First-principles data

r2SCAN+rVV10 gives CoCp2 adsorbed on Ru(0001), with a quarter layer of O in hcp hollows (2×2) (coverage 0.99 per nm², intact) an adsorbate charge state from Bader charge analysis (net charge, electron gain negative) of 0.45 e, a ΔWF on adsorption of -2.44 eV and an absolute Hirshfeld spin moment of the adsorbate of 0.00 Bohr magnetons.

rev-vdW-DF2 gives SiH3 adsorbed on the Mo(110) surface precovered with 10.7 × 10^14 Si atoms/cm² (lateral cell area: 1.12 nm²) a sum of net atomic Bader charges over the adsorbate of 0.17 e, an adsorption-induced work function shift Δφ of -0.16 eV and a top harmonic vibrational frequency of the adsorbed species of 2157 1/cm.

r2SCAN+rVV10 predicts that atomic S adsorbed on hydroxylated monoclinic HfO2(-111), with 2.3 terminal OH and 2.3 bridging OH per nm² (adsorbate loading of 0.76 per nm²) (remark: a bond of the surface opens) has an adsorbate charge state from Bader charge analysis (net charge, electron gain negative) of -0.13 e, an adsorption-induced vacuum level shift of 0.22 eV and an absolute Hirshfeld spin moment of the adsorbate of 0.00 Bohr magnetons.

rev-vdW-DF2 predicts that CH3CH2CH2C(ads) on Rh(211) has a sum of net atomic Bader charges over the adsorbate of -0.30 e, a ΔΦ upon adsorption (1 adsorbate per 1.07 nm²) of -0.54 eV and a top harmonic vibrational frequency of the adsorbed species of 3015 1/cm.

rev-vdW-DF2 gives CH3O adsorbed on Al/Ir-terminated IrAl(110) a sum of net atomic Bader charges over the adsorbate of -0.80 e, a ΔΦ upon adsorption (1 adsorbate per 1.02 nm²) of -0.62 eV and a top harmonic vibrational frequency of the adsorbed species of 3033 1/cm.

rev-vdW-DF2 predicts that atomic H adsorbed on Ir(111) precovered with 11.6 F per nm² (1.03 nm² cell) has a sum of net atomic Bader charges over the adsorbate of 0.03 e, an adsorption-induced work function shift Δφ of -0.03 eV and a top harmonic vibrational frequency of the adsorbed species of 2140 1/cm.

rev-vdW-DF2 gives Co(CH3CH(CH3)NC(CH2)NCH(CH3)CH3)(iPr-amd) adsorbed on Si-terminated CoSi2(111) (iPr-amd: N,N'-diisopropylacetamidinate) a sum of net atomic Bader charges over the adsorbate of -1.41 e, a ΔΦ upon adsorption (1 adsorbate per 1.49 nm²) of -1.75 eV and a top harmonic vibrational frequency of the adsorbed species of 3097 1/cm.

r2SCAN+rVV10 gives Et2O adsorbed on bare Cu(111) (coverage 1.14 per nm², intact) an adsorbate charge state from Bader charge analysis (net charge, electron gain negative) of -0.03 e and a ΔWF on adsorption of -1.24 eV.

r2SCAN+rVV10 predicts that SiH2 adsorption on Si(100)-2×1 with a single H on each atom of every dimer (undissociated, 0.85 molecules/nm²) (remark: at best metastable, as a reacted form is lower in r2SCAN+rVV10) has an adsorbate charge state from Bader charge analysis (net charge, electron gain negative) of 0.18 e and an adsorption-induced vacuum level shift of 0.24 eV.

rev-vdW-DF2 gives Ti(CH3)2Cp adsorbed on N/Ti-terminated TiN(100) a sum of net atomic Bader charges over the adsorbate of -0.14 e, a ΔΦ upon adsorption (1 adsorbate per 1.07 nm²) of -0.06 eV and a top harmonic vibrational frequency of the adsorbed species of 3151 1/cm.

r2SCAN+rVV10 gives ZrCp(NMe2)3 adsorbed on amorphous Al2O3 with 7.2 OH per nm² (undissociated, 0.45 molecules/nm²) (remark: one small patch, and a learned potential made the glass; the surface is metastable, as it has a lower form; at best metastable, as a reacted form is lower in r2SCAN+rVV10; a bond of the surface opens) an adsorbate charge state from Bader charge analysis (net charge, electron gain negative) of 0.06 e and an adsorption-induced vacuum level shift of -0.66 eV.

rev-vdW-DF2 gives AlH(CH2CHCH2) adsorbed on Al/Ni-terminated NiAl(110) a sum of net atomic Bader charges over the adsorbate of 0.56 e, a ΔΦ upon adsorption (1 adsorbate per 0.94 nm²) of -0.51 eV and a top harmonic vibrational frequency of the adsorbed species of 3131 1/cm.

rev-vdW-DF2 predicts that Co(C2H4)Cl(ads) on Co(0001) has a sum of net atomic Bader charges over the adsorbate of -0.64 e, a ΔΦ upon adsorption (1 adsorbate per 0.85 nm²) of -0.58 eV and a top harmonic vibrational frequency of the adsorbed species of 2945 1/cm.

r2SCAN+rVV10 predicts that atomic F adsorbed on fluorinated rutile GeO2(110), with 5.6 terminal F and 5.6 bridging F per nm² (adsorbate loading of 0.93 per nm²) has an adsorbate charge state from Bader charge analysis (net charge, electron gain negative) of -0.07 e, an adsorption-induced vacuum level shift of 0.12 eV and an absolute Hirshfeld spin moment of the adsorbate of 0.92 Bohr magnetons.

rev-vdW-DF2 gives SiCl2F on Si-terminated h-MoSi2(10-11) a sum of net atomic Bader charges over the adsorbate of -0.41 e, a ΔΦ upon adsorption (1 adsorbate per 1.07 nm²) of 0.58 eV and a top harmonic vibrational frequency of the adsorbed species of 721 1/cm.

r2SCAN+rVV10 predicts that adsorbed CHF3 on alpha-quartz SiO2(0001), 9.7 geminal SiOH/nm² (undissociated, 0.70 molecules/nm²) has an adsorbate charge state from Bader charge analysis (net charge, electron gain negative) of -0.01 e and an adsorption-induced vacuum level shift of -0.01 eV.